Calculated properties

an adlayer of BH on Ru(10-11), 0.93 nm² cell
functional: RPBE//rev-vdW-DF2
remark: lies above a mixture of thinner and denser layers in rev-vdW-DF2
mean formation energy per adsorbate (19.4 per nm², against BH3(g) and H2(g)): -1.39 eV

chlorine adatom layer on the CoSi2(110) surface exposing both cobalt and silicon, 1.21 nm² cell
functional: RPBE//rev-vdW-DF2
remark: not checked against measurements
mean formation energy per adsorbate (10.7 per nm², against Cl2(g)): -1.17 eV
mean formation energy per adsorbate (13.2 per nm², against Cl2(g)): -0.69 eV

an adlayer of atomic Cl on Si-terminated PtSi(011) (axes b < a < c), 1.58 nm² cell
functional: RPBE//rev-vdW-DF2
remark: not checked against measurements
mean formation energy per adsorbate (0.6 per nm², against Cl2(g)): -2.19 eV
mean formation energy per adsorbate (2.5 per nm², against Cl2(g)): -2.20 eV
mean formation energy per adsorbate (3.8 per nm², against Cl2(g)): -2.20 eV
mean formation energy per adsorbate (5.1 per nm², against Cl2(g)): -2.20 eV
mean formation energy per adsorbate (5.7 per nm², against Cl2(g)): -2.00 eV
mean formation energy per adsorbate (6.3 per nm², against Cl2(g)): -1.85 eV

adlayer of CH3C on the Si-terminated (111) surface of C54 TiSi2, 1.36 nm² cell
functional: RPBE//rev-vdW-DF2
remark: not checked against measurements; the surface itself rearranges; at best metastable in rev-vdW-DF2
mean formation energy per adsorbate (10.3 per nm², against CH4(g) and H2(g)): 3.26 eV

overlayer of F atoms on β-Mo2N(001) (mixed Mo/N termination), 1.08 nm² cell
functional: r2SCAN+rVV10//rev-vdW-DF2
remark: not checked against measurements; the surface itself rearranges; may be far too high, as forms that rebuild the surface were set aside
mean formation energy per adsorbate (22.2 per nm², against F2(g)): -2.76 eV

adlayer of dmap on Ni/Si-terminated NiSi(111), 1.16 nm² cell, dmap: 1-dimethylamino-2-propoxide
functional: optB88-vdW//rev-vdW-DF2
remark: not checked against measurements; may be far too high, as forms that rebuild the surface were set aside
mean formation energy per adsorbate (5.2 per nm², against CH4(g), H2O(g), NH3(g) and H2(g)): 4.60 eV

layer of P adatoms on the Si-terminated (10-11) surface of hexagonal MoSi2, 1.07 nm² cell
functional: optB88-vdW//rev-vdW-DF2
remark: not checked against measurements; at best metastable in rev-vdW-DF2
mean formation energy per adsorbate (16.9 per nm², against PH3(g) and H2(g)): -0.21 eV

SiH adlayer on Si-terminated Mo5Si3(110), 1.01 nm² cell
functional: optB88-vdW//rev-vdW-DF2
remark: not checked against measurements
mean formation energy per adsorbate (1.0 per nm², against SiH4(g) and H2(g)): -0.45 eV
mean formation energy per adsorbate (6.0 per nm², against SiH4(g) and H2(g)): -0.43 eV
mean formation energy per adsorbate (8.0 per nm², against SiH4(g) and H2(g)): -0.35 eV
mean formation energy per adsorbate (9.9 per nm², against SiH4(g) and H2(g)): -0.25 eV
mean formation energy per adsorbate (10.9 per nm², against SiH4(g) and H2(g)): -0.22 eV
mean formation energy per adsorbate (11.9 per nm², against SiH4(g) and H2(g)): -0.13 eV